Calculated properties

DFT (PBEsol) predicts that the (101) surface of La2Pd4Al3 in Cmce has a surface energy of 1.24 J/m^2.
r2SCAN meta-GGA gives the (101) facet of tau-manganese aluminum a surface energy of 1.61 J/m^2.
r2SCAN+rVV10 gives the (103) facet of HgCuSe₂ in No. 122 a surface energy of 0.48 J/m^2.
r2SCAN meta-GGA gives the (11-20) surface of BaIr2O6 in R3 a surface energy of 0.86 J/m^2.
r2SCAN+rVV10 gives the (110) facet of LaGeS₃ in No. 14 a surface energy of 0.61 J/m^2.
r2SCAN meta-GGA gives the (112̄0) facet of AlBe₃Ta₂ in No. 194 a surface energy of 2.73 J/m^2.
r2SCAN meta-GGA gives the (111) facet of ZnPd₉Sb₂ in No. 123 a surface energy of 1.38 J/m^2.
r2SCAN meta-GGA predicts that the (01-12) surface of Ti3O2 in R-3c has a surface energy of 1.99 J/m^2.
r2SCAN meta-GGA gives the (1-10) surface of CaAsP2 in P-1 a surface energy of 0.59 J/m^2.
r2SCAN meta-GGA gives the (100) facet of trilead diarsenate in No. 14 a surface energy of 0.24 J/m^2.
r2SCAN+rVV10 gives the (010) facet of BiAlCdTe in No. 31 a surface energy of 0.34 J/m^2.
r2SCAN+rVV10 predicts that the (201) facet of InCuTi₂ in No. 123 has a surface energy of 1.85 J/m^2.
r2SCAN+rVV10 gives the (001) surface of HgCdS2 in I-42d a surface energy of 0.52 J/m^2.
r2SCAN+rVV10 gives the (211) facet of CuAg₂GeSe₄ in No. 121 (remark: perhaps lowered by a distortion) a surface energy of 0.51 J/m^2.
r2SCAN+rVV10 predicts that the (101) facet of GaAgGeSe₄ in No. 82 has a surface energy of 0.54 J/m^2.
r2SCAN+D4 predicts that the (20-1) surface of Po2TeSe6 in C2/m has a surface energy of 0.13 J/m^2.